Simulation summary

r2SCAN+rVV10 gives Rh adatom on free-standing graphene with a divacancy having 4 edge C atoms substituted by O (saddle-point geometry for through-sheet diffusion) (remark: the spin state depends on the k-mesh) a Hirshfeld moment on Rh of 0.34 Bohr magnetons and a net spin moment of 0.64 Bohr magnetons.

r2SCAN+rVV10 gives single Rh atom on S-deficient freestanding monolayer 1T-HfS<sub>2</sub>, with a closest pair of S atoms removed from the top and bottom surfaces (saddle-point geometry for through-sheet diffusion) (remark: the spin state depends on the k-mesh) a Hirshfeld moment on Rh of 0.02 Bohr magnetons and a net spin moment of 1 Bohr magnetons.

r2SCAN+rVV10 gives one rhodium atom on an unsupported 1T-phase TiS<sub>2</sub> monolayer with one sulfur vacancy on the upper side (saddle-point geometry for through-sheet diffusion) (remark: the spin state depends on the k-mesh) a Hirshfeld moment on Rh of 0.00 Bohr magnetons and a net spin moment of 0 Bohr magnetons.